DFT results

zinc telluride (ZnTe), tellurium-site phosphorus, charge -1, Td symmetry / r²SCAN / mean distance from P to 4 Zn neighbours (for the defect's P, 64-site cell, one k-point): 2.327 Å / net spin moment: 0 μB